{"formula": "Ge1 Pd2 Si1 Ti2", "sg": "R3m", "case": "ε_biax = +2.4% in the (0001) plane", "xc": "DFT (r2SCAN)", "V/N [Å3/atom]": 17.5}